| Compound | Symmetry | System | Functional | min[E_CB2(k) − E_CB1(k)] for k near the CBM (HSE06, up to 5 eV) [eV] |
|---|---|---|---|---|
| MgZrO3 | #161 | carriers: electrons | hybrid DFT (HSE06) | 0.03 |
| Mg2SnGeN4 | #31 | - | hybrid DFT (HSE06) | 2.00 |
| Zn2InPN4 | #82 | - | hybrid DFT (HSE06) | 1.85 |
| CaAs2O6 | P-31m | - | hybrid DFT (HSE06) | 1.87 |
| TaVO5 | #62 | - | hybrid DFT (HSE06) | 0.07 |
| Ba6Al2O8(O2) | #87 | - | hybrid DFT (HSE06) | 1.86 |
| Bi2Ti4O11 | C2/c | - | hybrid DFT (HSE06) | 0.00 |
| SrAs2O6 | #162 | - | hybrid DFT (HSE06) | 1.91 |